r2SCAN predicts that an O atom (bonded to 1 In, 1 Ga and 1 Zn at 1.87 to 2.10 Å) in amorphous InGaZnO₄ (defect-free, melt-quenched sample 4) (remark: such values missed their lab check; a learned potential made the glass) has a nuclear quadrupole coupling constant C_Q of ¹⁷O of 4.38 MHz and a η (EFG) of 0.25.
ωB97X-D3(BJ) predicts that gaseous GeHEt3⁺ (doublet, cation of: triethylgermane) has a germanium–hydrogen distance (centre to ligand) of 1.535 angstrom, a length of the shortest bond between central Ge and ligand C of 1.929 angstrom, a longest centre–ligand distance r_max(Ge–C) of 2.276 angstrom, a smallest ∠(C–Ge–C) of 101 degrees, a largest angle subtended at Ge by two C atoms of 120 degrees and a narrowest C–Ge–H angle of 96 degrees.
HISS predicts that a stack of nitrided GeO2 on Ge(001) (interface 1) (remark: one small model of the interface; the same calculation in HSE06 missed its lab check) has a valence band offset of germanium with amorphous GeO₂, as VBM of germanium minus VBM of the amorphous GeO₂ of 4.01 eV and a conduction band minimum of amorphous GeO₂ relative to the Ge conduction band minimum of 1.35 eV.
PBE0-D3(BJ)//ωB97X-D3(BJ) predicts that the reactant complex (RC) of the protolysis WCl₅(g) + HCOOH(g) → W(HCOO)Cl₄(g) + HCl(g) (2S+1 = 2) (remark: not checked against measurements; strong spin-orbit coupling is left out) has a relative enthalpy ΔH at 298 K (isolated reactants taken as zero) of -82.0 kJ/mol.
RPBE//rev-vdW-DF2 predicts that the reaction Ta(NH2)F* → Ta(NH2)* + F* on N-terminated ε-TaN(10-11) has an E_a from the adsorbed reactant of 1.02 eV.
r2SCAN+rVV10 gives an O atom (in C2F3O2; bonded to C; accepting 2 H bonds from O) of reacted CF3COOH (split into C2F3O2 (on Al) and H (on O)) on amorphous Al₂O₃ with a surface OH density of 7.2 nm⁻² (0.90 nm⁻² coverage) (remark: one small patch, and a learned potential made the glass; the surface is metastable, as it has a lower form; other products may be lower) an O–C bond length of 1.24 angstrom, a closest H···acceptor contact distance in hydrogen bonds received from O–H groups of 1.62 angstrom and a height relative to the topmost heavy atom of the surface before adsorption of 0.9 angstrom.
HSE06 gives the V_Si–Fᵢ complex in diamond cubic Si (charge 0, spin 1/2, about Cs symmetry, nucleus: Si with 4 Si at 2.34 to 2.37 Å, 6.06 Å from the atom with the most spin, mean of 2 alike) (remark: the isotropic part lacks core polarization) a ²⁹Si isotropic hf coupling (A_xx + A_yy + A_zz)/3 of -13.8 MHz and a ²⁹Si anisotropic hyperfine parameter b (with A∥ = a + 2b) of -2.15 MHz.
harmonic transition-state theory on optB88-vdW//rev-vdW-DF2 gives the reaction CH2CO* → CH2* + CO* on Ru(0001) (remark: the same calculation in rev-vdW-DF2 missed its lab check on barriers; no saddle, as the path falls straight to the products) a log10(k_f/s⁻¹) at 200 °C of 9.5, a log10(k_f/s⁻¹) at 300 °C of 10.2, a log10(k_f/s⁻¹) at 400 °C of 10.8, a log₁₀(k_−1/s⁻¹), reverse step, per site with θ = 1 for each reacting adsorbate, T = 300 °C of 2.7 and a log10 of the reactive sticking probability at 300 °C of 0.0.
PBEsol at r2SCAN's lattice predicts that Hᵢ in alpha-quartz SiO₂ (defect charge -1, C1 point symmetry) has a H-Si bond distance at the defect site of 1.528 angstrom.
RPBE//rev-vdW-DF2 predicts that the reaction MoCpN(CO)* → MoN(CO)* + (Cp)* on Mo(110) (remark: only an estimate, as no saddle converged) has an E_a from the adsorbed reactant of 2.08 eV.
r2SCAN gives an O atom (bonded to 3 Ga; 3.93 Å from the defect) at an O vacancy (charge 0; the missing O was bonded to 3 Ga; nearest metals Ga at 1.4 Å, Ga at 1.6 Å, Ga at 2.1 Å, Ga at 3.0 Å and Ga at 3.4 Å) in amorphous Ga₂O₃ (remark: not checked against measurements; a learned potential made the glass; with the core hole its sign may differ) an O 1s binding energy shift in the initial-state approximation, relative to the O mean in the pristine film of 0.10 eV and an initial-state oxygen 1s core-electron binding energy minus that of the same atom without the defect of 0.21 eV.
r2SCAN-D4//ωB97X-D3(BJ) predicts that the gas-phase ion-pair formation e⁻ + IrCp(thf) → Ir(thf)⁺ (rearranged) + Cp⁻ + e⁻ (thf: tetrahydrofuran) (remark: not checked against measurements; a ground state's spin is unsure) has a reaction threshold energy from thermochemistry at 0 K of 6.69 eV.
ωB97M-V/C-PCM//B3LYP-D4 gives the splitting of the silicon–bromine bond of Si(SiH₃)₃–Br (a cluster mimicking silicon etched with a halogen) by OH⁻ in water (explicit solvation by 3 extra waters, 1 molar etchant, direct channel, not via an adduct) (remark: this method missed its lab check) a G_rel of the reactant complex (RC) at 25 °C, with the infinitely separated reactants set to zero of 41.1 kJ/mol and a ΔG_PC relative to isolated reactants (T = 25 °C) of -100.8 kJ/mol.
HSE06 predicts that the Cu_Ga–Hᵢ complex in zinc-blende GaAs in F4̄3m, no. 216 (charge-state-specific ground-state geometry) has an Ω_rel at q = 0 of 6.2 Å³, a lower bound over defect orientations of the formation energy change per unit tensile biaxial strain in the (001) plane, defect charge 0 of -63 meV/%, a maximum dE_f/dε over defect orientations for biaxial tensile strain in the (001) plane, charge state 0 of -17 meV/%, a strain sensitivity of the defect formation energy under [110] uniaxial tensile stress, signed minimum over orientations (q = 0) of -42 meV/% and a dE_f/dε for uniaxial stress ∥ [110] (ε > 0 in tension, q = 0, max. over orientations) of 17 meV/%.
r2SCAN molecular dynamics predicts that one impact of a neutral 14.3 eV Xe atom on clean (111)-oriented platinum surface (at peak projectile force in an impact at 45° to the surface normal on a slab at 0 K, incoming line at perpendicular distances of 0.94 and 1.90 Å from two uppermost Pt atoms) (remark: one trajectory, not a mean) has a force on the incident particle of 17.3 eV/Å, an instantaneous distance of the projectile from the nearest platinum atom of 2.06 angstrom, a projectile depth d below the host's uppermost atom (d < 0 above it) of -1.58 angstrom and an E_kin,proj of 6.70 eV.
r2SCAN-D4//ωB97X-D3(BJ) gives the vapor-phase oxidative addition (OA) step Co(CO)₂(NO) + H₂O → CoH(OH)(CO)₂(NO) (remark: the same calculation in ωB97M-V missed its lab check on transition metals' reaction enthalpies; spin-contaminated) a ΔH_rxn at 298 K of 81.4 kJ/mol.